Computed values

RPBE run on Ru solute atom in the [001]-tilt Σ5 (310) symmetric grain boundary of bcc Mo, 1 solute atom per 0.78 nm² (remark: the same calculation in r2SCAN missed its lab check) finished: solute segregation energy to the lowest-energy site from a substitutional site in bulk Mo (negative if bound) = -0.65 eV